Simulation summary

We ran r²SCAN+D3(BJ) on tetradymite-type Bi2Te2Se (R-3m) (-0.75% uniaxial deformation along [1-100]) and found that its V/N is 32.9 Å3/atom.